Q: What does r2SCAN+U give for Fe₁₇O₂₄ (Pm)?
A: The D_calc is 4.94 g cm⁻³, the ΔE vs. competing phases is 44 meV per atom and the density of states at the Fermi energy is 0.08 per eV per atom.

Q: What does r2SCAN+rVV10 give for ZnSbCl₇ (P2₁)?
A: The net magnetization is 0.0 μB/atom.

Q: What does r2SCAN meta-GGA give for YCo (R3̄m)?
A: The mean atomic volume is 23 Å3/atom.

Task: estimate the r2SCAN+rVV10 result for Na₂HgSn (P6₃/mmc).
Answer: ΔHf -0.3 eV per atom